Calculated properties

A neutral Sn interstitial in MgYSn2 (I4/mmm) (36-atom cell, from the pure elements) was studied in PBEsol (remark: doubtful), where its formation energy equals 1.8 eV.